DFT results

According to HSE06 on r2SCAN+rVV10 geometries, antipolar orthorhombic (Pbca) Hf0.25Zr0.75O2 doped with 6.25 cat.% Ba, charge-compensated by oxygen vacancies on 3.12% of the O sites (zero pressure, one Zr23Hf7Ba2O62 SQS) (remark: not checked against measurements) has an energy of the highest filled state with respect to the polar Pca2_1 phase's, with the anions as the alignment reference of -0.11 eV and an anion-aligned conduction band edge, with the polar Pca21 phase's conduction band edge as zero of 0.03 eV.
At the HSE06 on r2SCAN+rVV10 geometries level, tetragonal (P42/nmc) HfO2 co-doped with 6.25 at.% Mg and 6.25 at.% W (cation basis) (zero pressure, one Hf28Mg2W2O64 SQS) (remark: not checked against measurements; the tetragonal cell is distorted, and is tetragonal only on average) shows an energy of the highest filled state with respect to the polar Pca2_1 phase's, with the anions as the alignment reference of -0.14 eV and an anion-aligned conduction band edge, with the polar Pca21 phase's conduction band edge as zero of 0.28 eV.
According to HSE06 on r2SCAN+rVV10 geometries, antipolar orthorhombic Pbca Hf0.5Zr0.5O2 with cation fractions of 6.25% yttrium and 6.25% phosphorus (zero pressure, one Hf14Zr14Y2P2O64 SQS) (remark: not checked against measurements) has an energy of the highest filled state with respect to the polar Pca2_1 phase's, with the anions as the alignment reference of 0.17 eV and an anion-aligned conduction band edge, with the polar Pca21 phase's conduction band edge as zero of -0.16 eV.
According to HSE06 on r2SCAN+rVV10 geometries, t-phase (P42/nmc) ZrO2 with Y and Ge dopants on 12.5% and 6.25% of the cation sites and compensating vacancies on 3.12% of the O sublattice (zero pressure, one Zr26Y4Ge2O62 SQS) (remark: not checked against measurements; the polar phase is strongly distorted) has an energy of the highest filled state with respect to the polar Pca2_1 phase's, with the anions as the alignment reference of -0.12 eV and an anion-aligned conduction band edge, with the polar Pca21 phase's conduction band edge as zero of 0.15 eV.
At the HSE06 on r2SCAN+rVV10 geometries level, antipolar orthorhombic Pbca HfO2 with cation fractions of 6.25% scandium and 6.25% vanadium (zero pressure, one Hf28Sc2V2O64 SQS) (remark: not checked against measurements) shows an energy of the highest filled state with respect to the polar Pca2_1 phase's, with the anions as the alignment reference of -0.09 eV and an anion-aligned conduction band edge, with the polar Pca21 phase's conduction band edge as zero of -0.09 eV.